{"formula": "A-type La2O3", "case": "complex of a fluorine substitutional on oxygen and a silicon substitutional on lanthanum, charge 0, at a 4-fold site of O, C1 but nearly Cs symmetry, local vibrational mode: the 2nd highest of 2", "xc": "HSE06 at r²SCAN's lattice", "remark": "its lab check passed, but had no case like this", "vibrational frequency in the harmonic approximation [1/cm]": 666}
{"formula": "added chlorine atom in amorphous Ti42C17N41", "case": "mean over cells, no tunneling", "xc": "r²SCAN + harmonic transition-state theory", "remark": "not checked against measurements; the glass itself settled at a saddle, which makes this unsure; mostly host atoms move at a saddle, so the prefactor is poor; a site's energy may be too low, if the glass itself settled; a most stable site has a host atom moved to another place, and a lower one may have been missed; an unconverged hop may be higher; leaves out a cell with no converged saddle; for H in metallic glasses such barriers are mostly above the measured ones; a learned potential made the glass; may be off by several orders of magnitude", "log10 diff. coeff. (m²/s) at 25 °C": -85.5, "log10 diff. coeff. (m²/s) at 100 °C": -69.8, "log10 diff. coeff. (m²/s) at 400 °C": -41.9}
{"formula": "SiC", "sg": "F-43m", "case": "Si-site As at the Si core of the 90° Lomer dislocation, Burgers vector 1/2⟨110⟩, line along ⟨110⟩, glide plane (001), core structure: 5/7 ring, one defect per 12.3 Å of line", "xc": "HSE06 on r²SCAN geometries", "remark": "the same calculation in r2SCAN missed its lab check in Si; the crystal between the cell's cores is strongly sheared", "binding energy to the dislocation (positive = attractive) at a Fermi level 0.34 eV above the VBM [eV]": 0.73, "binding energy to the dislocation (positive = attractive) at a Fermi level 2.18 eV above the VBM [eV]": 0.73}
{"formula": "a-InGaZnO4 model prepared by cooling at 3 K/ps", "case": "In atom (with a share of the trapped electrons; neighbours O at 2.22, 2.22, 2.25, 2.50 and 2.58 Å; nearest metal In at 2.86 Å; 1.9 Å from the defect) at an O vacancy (charge 0; the missing O was bonded to 2 In and 2 Zn; nearest metals In at 1.9 Å, In at 1.9 Å, Zn at 2.2 Å, Zn at 2.3 Å and Ga at 3.4 Å)", "xc": "LAK on r²SCAN geometries", "remark": "such values missed their lab check, which had only other elements; a learned potential made the glass; the sign means little, as η is near 1", "indium-115 quadrupolar coupling C_Q [MHz]": -297, "EFG asymmetry parameter η": 0.93}
{"formula": "the reaction 2 Ni(iPr-dad)2(g) + SiHCl3(g) + 13 H2(g) → Ni2Si(s) + 16 C2H4(g) + 3 HCl(g) + 8 NH3(g)", "case": "iPr-dad: 1,4-diisopropyl-1,4-diazabutadiene", "xc": "rev-vdW-DF2", "remark": "this method missed its lab check, putting depositions too far uphill", "electronic energy of reaction [eV]": 6.77, "reaction free energy ΔG(T = 200 °C, p_i = 1 bar for each gas) [eV]": -2.96, "reaction free energy ΔG(T = 300 °C, p_i = 1 bar for each gas) [eV]": -5.15, "reaction free energy ΔG(T = 400 °C, p_i = 1 bar for each gas) [eV]": -7.27}
{"formula": "zero-bias MIM junction of FE ZrO2(001) (Pca2_1) with Mo(110) on both sides", "case": "8 cation planes thick, bcc Mo strained to fit the film, abrupt single-domain model, polarization counted from cubic fluorite, with 1/2 O removed and 1/2 F added for each outermost cation at its top interface, polarized away from the top interface", "xc": "RPBE on r²SCAN+rVV10 geometries", "remark": "not checked against measurements", "electric field across the film thickness (negative when opposing the polarisation) [MV/cm]": 0.2}
{"formula": "non-crystalline In-Zn oxide of metal composition In:Zn = 1:1", "case": "O atom (bonded to 2 In and 1 Zn; 3.57 Å from the defect) at an O vacancy holding one H (charge +1; as H on metal; the missing O was bonded to 2 In and 2 Zn; nearest metals Zn at 1.9 Å, In at 2.1 Å, In at 2.2 Å, Zn at 2.3 Å and Zn at 3.0 Å)", "xc": "HSE06 on r²SCAN geometries", "remark": "such values missed their lab check; a learned potential made the glass", "¹⁷O quadrupolar coupling constant C_Q [MHz]": 5.01}
{"formula": "RuAl(110)/α-quartz SiO2(0001) CSL heterointerface (O-terminated SiO2) with interstitial H", "case": "one solute atom per 1.26 nm², matched at 10:6 surface cells, rotated by 0°, SiO2 strained by 1.1% and -1%", "xc": "DFT (PBEsol)", "remark": "the same calculation in r2SCAN missed its lab check; an idealized interface, with no sites tried inside the SiO2; the partner has distorted; the fracture surfaces are metastable; the interface was relaxed in a higher electronic state; the conductor would break within itself first; the bare oxygen-rich face may have a lower form", "free-surface minus interface segregation energy per solute atom (Rice-Wang, negative = embrittling), with the solute on the RuAl fracture surface [eV]": 0.09}
{"formula": "O vacancy with added S near the amorphous Al2O3/amorphous InGaZnO4 interface", "case": "2.4 Å into the amorphous InGaZnO4 from interface 1", "xc": "TASK", "remark": "one site in one model; the glass itself may hold the carrier; the passivant doesn't stay bonded at the defect; includes a wider rearrangement of the stack; an unsure charge correction; the same calculation in HSE06 missed its lab check", "(+6/0) charge transition level above the VBM of amorphous InGaZnO4 [eV]": 0.85}
{"formula": "HCl adsorbed on Ni-precovered (15.6 nm⁻²) Si-terminated NiSi2(111)", "case": "1.15 nm² cell", "xc": "optB88-vdW//rev-vdW-DF2", "remark": "the same calculation in rev-vdW-DF2 missed its lab check on clean surfaces", "adsorption energy, with more negative values meaning stronger binding [eV]": -0.41}
{"formula": "the gas-phase ligand exchange ReCl5 + BH3 → ReHCl4 + BH2Cl", "xc": "ωB97M-V//ωB97X-D3(BJ) (ωB97X-V for some structures)", "remark": "not checked against measurements; strong spin-orbit coupling is left out", "TS enthalpy at 298 K vs. separated reactants (triplet path, step 1 of 2) [kJ mol⁻¹]": -7.2}
{"formula": "zero-bias MIM junction of FE HfO2(111) (Pca2_1) with Ru(0001) on both sides", "case": "6 cation planes thick, hcp Ru strained to fit the film, abrupt single-domain model, polarization counted from cubic fluorite, with 1/2 N added for each outermost cation at its top interface, polarized away from the top interface", "xc": "r²SCAN+rVV10", "remark": "not checked against measurements", "out-of-plane polarization change ΔP_z from cubic fluorite to the film-center structure at zero field [μC/cm2]": 30.2, "D (mid-film) [μC/cm2]": 29.7, "relative change in out-of-plane lattice spacing from bulk to film center at the same in-plane lattice [%]": 0.1, "mean cation–anion relative polar displacement along the plane normal in the bulk [Å]": 0.17}
{"formula": "bare wurtzite ZnO(10-10)", "case": "surface Zn atom (bonded to 3 O, and to O of the adsorbate; 0.1 Å above the adsorbate-free surface's top heavy atom) beside reacted acetic acid (split into C2H3O2 (on Zn) and H (on O)), coverage 0.75 per nm²", "xc": "r²SCAN ΔSCF on r²SCAN+rVV10 geometries", "remark": "other products may be lower", "binding energy offset of the zinc 2p3/2 photoemission peak from the substrate's own peak [eV]": -0.02, "Zn 2p3/2 XPS shift due to initial-state effects, measured from the substrate's own peak [eV]": -0.24, "final-state relaxation term in BE(Zn 2p3/2) − BE(substrate Zn 2p3/2) [eV]": 0.22}
{"formula": "bare Rh(111)", "case": "Cl atom (in Cl2Si; bonded to Si, and to Rh of the surface) of reacted SiHCl3 (split into Cl2Si (on Rh), H (on Rh) and Cl (on Rh)), coverage 1.01 per nm²", "xc": "r²SCAN+rVV10", "remark": "other products may be lower", "internuclear distance of the chlorine-silicon bond [Å]": 2.16, "distance from adsorbate Cl to the bonded surface Rh atom [Å]": 2.52, "height above the topmost non-hydrogen atom of the adsorbate-free surface [Å]": 2.6}
{"formula": "Si", "case": "complex of an aluminum substitutional and a tellurium substitutional, in its lowest form at each charge", "xc": "HSE06 hybrid DFT", "lowest principal value of the force dipole tensor at defect charge q = 0 (positive when it dilates the crystal) [eV]": 6.1, "middle principal value of the elastic dipole tensor P_ij at q = 0 (positive = expands the crystal) [eV]": 11.5, "largest principal value of the elastic dipole tensor in charge state 0 (positive for lattice expansion) [eV]": 11.5}
{"formula": "non-crystalline Ga-Zn oxide of metal composition Ga:Zn = 1:5", "case": "Zn atom (bonded to 4 O; 3.40 Å from the defect) at an O vacancy (charge +2; the missing O was bonded to 4 Zn; nearest metals Zn at 2.1 Å, Zn at 2.4 Å, Zn at 2.5 Å, Zn at 2.5 Å and Zn at 3.0 Å)", "xc": "HSE06 on r²SCAN geometries", "remark": "such values missed their lab check; a learned potential made the glass", "nuclear quadrupole coupling constant C_Q of ⁶⁷Zn [MHz]": -17.6}
{"formula": "C on Si's site near the interface of SiO2 on the polar faces of 4H-SiC", "case": "1.3 Å into the amorphous SiO2 from interface 2, the C face, (000-1), of 4H-SiC against SiO2, at a site bonded to 4 O", "xc": "HSE06 hybrid DFT", "remark": "one site in one model; involves a charge that breaks a bond of the interface's own; this method missed its lab check", "isotropic C-13 HFC of the atom with the most spin, q = -1 [MHz]": 112.2}
{"formula": "GaN", "case": "iron interstitial, net spin 4 μB at charge +2 and 3 μB at charge +1", "xc": "DD-r²SCAN", "(2+/1+) double donor level above the valence band [eV]": 2.03, "(2+/1+) double donor level below the conduction band [eV]": 1.66}
{"formula": "Cl/Si0.5Ge0.5(100)-(2×1) with two Cl per dimer, one on each atom", "case": "surface Si atom (bonded to Si and 2 Ge, and to C of the adsorbate; 2.0 Å below the adsorbate-free surface's top heavy atom) beside reacted MgCp2 (turned into C10H10ClMg (with Cl from the slab, on Cl and Si)), coverage 0.82 per nm²", "xc": "r²SCAN on r²SCAN+rVV10 geometries", "remark": "one random arrangement of the alloy; other products may be lower", "Bader effective charge of silicon in the ground state [e]": 1.05, "Bader charge of Si with the core hole (hole charge included) [e]": -0.08}
{"formula": "single Ti interstitial in silicon-rich amorphous SiN:H with 13% H content", "case": "Fermi level at mid-gap", "xc": "HSE06 on r²SCAN geometries", "remark": "not checked against measurements; the glass is a bond-switching model; no lower charge was tried", "most stable charge state [e]": 0.00}
{"formula": "amorphous mixed oxide of indium, gallium and zinc in the atomic proportions 5:1:3", "case": "O atom (bonded to 3 In and 1 Ga; 3.17 Å from the defect) at an O vacancy holding two H (charge +2; as one H on metal and a hydroxyl; the missing O was bonded to 2 In and 2 Zn; nearest metals In at 1.9 Å, Zn at 2.1 Å, Zn at 2.2 Å, In at 2.6 Å and Zn at 3.7 Å)", "xc": "LAK on r²SCAN geometries", "remark": "such values missed their lab check; a learned potential made the glass", "¹⁷O quadrupolar coupling constant C_Q [MHz]": -1.29}
{"formula": "diffusion of the interstitial Al along the Σ13 (510)[001] symmetric tilt grain boundary in rock-salt TiN", "xc": "RPBE", "remark": "not checked against measurements; a path might leave an antisite behind", "ΔE_m ([1-50]) [eV]": 6.78, "migration barrier along the easiest direction, referenced to bulk [eV]": -1.23, "migration barrier in the easiest direction minus the bulk's, plus the segregation energy [eV]": -8.75}
{"formula": "OsAl", "sg": "Pm-3m", "case": "He migration by the interstitial mechanism", "xc": "r2SCAN meta-GGA", "remark": "not checked against measurements", "3D migration energy barrier E_m without zero-point correction [eV]": 0.67, "migration energy for three-dimensional diffusion including zero-point energy [eV]": 0.67}
{"formula": "corundum (Al2O3)", "case": "tungsten substitutional on aluminum, net spin 0 μB at charge -3 and 1 μB at charge -4", "xc": "HISS", "remark": "one charge is never the lowest (negative U); an unsure charge correction; a lower state was found; such values missed their lab check", "lattice relaxation energy in charge state -3, starting from the relaxed structure of charge state -4 [eV]": 1.83}
{"formula": "Rh(Me-amd)(CO)2(g) + Br(g) → Rh(CH3NC(CH2)NCH3)(CO)2(g) + HBr(g)", "case": "Me-amd: N,N'-dimethylacetamidinate", "xc": "PBE0-D3(BJ)//ωB97X-D3(BJ)", "remark": "the same calculation in ωB97M-V missed its lab check on transition metals' reaction enthalpies", "H(products) − H(reactants) at 298 K [kJ mol⁻¹]": 30.0}
{"formula": "SiO2", "sg": "P4_2/mnm", "case": "decohesion between adjacent (100) planes, rutile-type structure, cut between atomic planes 0.47 Å apart, with O outermost on both sides", "xc": "r2SCAN meta-GGA", "rigid-body separation energy E_sep at a crack opening of 0.15 Å [J/m^2]": 0.234, "rigid-body separation energy E_sep at a crack opening of 0.3 Å [J/m^2]": 0.765, "rigid-body separation energy E_sep at a crack opening of 0.45 Å [J/m^2]": 1.406, "rigid-body separation energy E_sep at a crack opening of 0.6 Å [J/m^2]": 2.042, "rigid-body separation energy E_sep at a crack opening of 0.8 Å [J/m^2]": 2.778, "rigid-body separation energy E_sep at a crack opening of 1.05 Å [J/m^2]": 3.461}
{"formula": "cubic Y2O3", "case": "complex of a calcium substitutional on yttrium and a hafnium substitutional on yttrium, charge -1, spin 1/2, on the Y site with 6 O at a mean 2.28 Å and the Y site with 6 O at a mean 2.28 Å, about C1 symmetry, nucleus: Y with 6 O at 2.27 to 2.35 Å, with the most spin", "xc": "PBEsol on HSE06 geometries", "Voronoi spin population of the atom [electrons]": 0.165}
{"formula": "GaAs", "case": "tantalum substitutional on gallium, charge +1, spin 1/2, about D2d symmetry, nucleus: As with 4 Ga at 2.44 to 2.46 Å, 6.2 Å from the atom with the most spin, mean of 8 alike", "xc": "HSE06 hybrid DFT", "remark": "the isotropic part lacks core polarization; in a test radical the isotropic part was over 25% off the all-electron value", "A_iso(⁷⁵As) [MHz]": 5.79, "axial component T of the As-75 hyperfine tensor (A∥ = a_iso + 2T) [MHz]": 0.64}
{"formula": "bare bixbyite In2O3(111)", "case": "band of the symmetric Mo-O stretch of O bonded to In and Mo (one mode per cell) at the reacting site after the step MoO2Cl2 → MoO2Cl* + Cl*, 1.8 nm² cell", "xc": "rev-vdW-DF2", "remark": "not checked against measurements; other bonds also changed, which the equation doesn't show; the product may have lower forms", "per-cell infrared absorption intensity for light polarized normal to the surface [km/mol]": 93}
{"formula": "Mg substituting for Al at the coincidence interface of Al-terminated θ-CuAl2(001) with TiN(001)", "case": "one solute atom per 0.72 nm², matched at 1:4 surface cells, rotated by 0°, TiN strained by 0.3% and 0.3%", "xc": "DFT (PBEsol)", "remark": "the same calculation in r2SCAN missed its lab check; an idealized interface, with no sites tried inside the TiN", "free-surface minus interface segregation energy per solute atom (Rice-Wang, negative = embrittling), with the solute on the TiN fracture surface [eV]": 1.77}
{"formula": "AlAs (F-43m) with Te on 3.12% of the As sites (6.8×10²⁰ cm⁻³)", "case": "periodic array of neutral dopants, at the undoped r2SCAN lattice", "xc": "r2SCAN meta-GGA", "remark": "not checked against measurements", "(E_F − E_CBM)_SOC − (E_F − E_CBM)_noSOC for the rigid-band pristine host with the same number of electrons [eV]": 0.000}
{"formula": "a Si dangling bond (backed by one Ge, one O and one Si) near the interface of HfO2/SiO2 on Si0.75Ge0.25(001) strained to Si", "case": "0.6 Å into the Si0.75Ge0.25 from interface 1, the upper (001) face of Si0.75Ge0.25 against SiO2, total charge 0, reaction: Si• + H2O → Si-OH + H", "xc": "r2SCAN meta-GGA", "remark": "one path at one site in one model; the released atom ends up bonded, not free; an end point may not be fully relaxed; the path dips below its start; not checked against measurements", "relative energy of the initial state (zero: separated neutral dangling bond and H2O gas molecule) [eV]": -0.13}